DFT results

| compound | symmetry | functional | r2SCAN BTE coherent share of κ_lat at 300 K [%] | lattice thermal conductivity anisotropy ratio κ_max/κ_min at 300 K (BTE, r2SCAN) | smallest principal value of the lattice thermal conductivity tensor at 300 K from the Boltzmann transport equation with r²SCAN [W/mK] | r2SCAN Boltzmann-equation mean phonon linewidth relative to frequency at 300 K [%] | mean phonon thermal conductivity at 300 K calculated with the r2SCAN functional [W/mK] |
|---|---|---|---|---|---|---|---|
| KLiZn3O4 | Cm | Boltzmann equation in r2SCAN | 7.89 | 1.82 | 2.73 | 3.12 | 3.71 |